Simulation summary

- In3GaSe3S (space group Cm), (100) biaxial strain, ε = -1%: MACE-MPA-0+D3(BJ) (machine-learned potential) atomic volume 27.7 A^3/atom
- In4NP2As (space group Pm), (100) biaxial strain, ε = -3%: GFN1-xTB (tight binding) atomic volume 23.4 A^3/atom